Calculated properties

AlInSc4N6 [P2/m], neutral O_i, 24-atom cell; DD-r2SCANH; calculated widest band gap in the vicinity of the Fermi level: 2.110 eV; calculated HOMO-LUMO gap: 2.110 eV
WMo3SSe7 [Pm]; GFN1-xTB (tight binding) (remark: doubtful: it relaxed to a cell whose proportions differ from the given one's by over 8%); calculated widest band gap in the vicinity of the Fermi level: 1.196 eV; calculated HOMO-LUMO gap: 1.196 eV
Mg2CaPAs [P3m1]; DFT-HSE06; calculated widest band gap in the vicinity of the Fermi level: 2.028 eV; calculated HOMO-LUMO gap: 2.028 eV
ZrNH [F-43m]; DFT-PBEsol; calculated widest band gap in the vicinity of the Fermi level: 1.640 eV; calculated HOMO-LUMO gap: 1.640 eV
Al2In5Sb7 [P1], Mg_In (site 1 of 3), 1 in 10; DFT-HSE06; calculated widest band gap in the vicinity of the Fermi level: 0.813 eV; calculated HOMO-LUMO gap: 0.000 eV
V2Mg2O7 [C2/m], P_O (4-fold site), 1 in 21; DFT-HSE06; calculated widest band gap in the vicinity of the Fermi level: 1.580 eV; calculated HOMO-LUMO gap: 1.580 eV; total spin magnetic moment of the cell: 1 μ_B; largest local magnetic moment (spin contribution): 0.404 μ_B
AuOCl [R-3], P substituting for O, 1 in 12; DFT-HSE06; calculated widest band gap in the vicinity of the Fermi level: 1.378 eV; calculated HOMO-LUMO gap: 1.378 eV; total spin magnetic moment of the cell: 1 μ_B; largest local magnetic moment (spin contribution): 0.333 μ_B
NaK2I3 [Immm], neutral V_Na, 30-atom cell; DFT-PBEsol; calculated widest band gap in the vicinity of the Fermi level: 3.824 eV; calculated HOMO-LUMO gap: 0.000 eV
TaKO3 [C2/c]; DD-r2SCANH; calculated widest band gap in the vicinity of the Fermi level: 6.758 eV; calculated HOMO-LUMO gap: 6.758 eV [expt.: TaKO3 (Pm-3m): band gap = 3.4 eV]
Cs4SSe [R-3m], O substituting for S, 1 in 4; HISS; calculated widest band gap in the vicinity of the Fermi level: 2.895 eV; calculated HOMO-LUMO gap: 2.895 eV
Ba2FeGe2O7 [P-421m], neutral Fe vacancy, 48-atom cell; HISS (remark: doubtful); calculated widest band gap in the vicinity of the Fermi level: 2.034 eV
ScBa2AsO6 [Fm-3m]; DD-r2SCANH; calculated widest band gap in the vicinity of the Fermi level: 5.559 eV; calculated HOMO-LUMO gap: 5.559 eV
AlMnSi [I4mm], Bi_Si, 1 in 16; DFT-HSE06; calculated widest band gap in the vicinity of the Fermi level: 1.615 eV; calculated HOMO-LUMO gap: 0.000 eV
Sn3Ge5SeTe7 [P1]; GW (G0W0@HSE06) (remark: doubtful); calculated widest band gap in the vicinity of the Fermi level: 0.294 eV; calculated HOMO-LUMO gap: 0.294 eV
GdRbTe4 [P4/nbm]; DFT-HSE06; calculated widest band gap in the vicinity of the Fermi level: 0.745 eV; calculated HOMO-LUMO gap: 0.745 eV; largest local magnetic moment (spin contribution): 7.104 μ_B
PdCs3H5 [P4/mbm], neutral V_Cs (10-fold site), 36-atom cell; DFT-PBEsol; calculated widest band gap in the vicinity of the Fermi level: 2.367 eV; calculated HOMO-LUMO gap: 0.000 eV